Computed values

Au2 Co1 Mn2 N1 Ni3 (Fmm2) by HSE06 (remark: doubtful: it includes the strain energy of another functional's geometry) => ΔH_mix relative to Mn2Ni4Au2N (I4/mmm) and Mn2Co4Au2N (I4/mmm) 12.14 meV atom⁻¹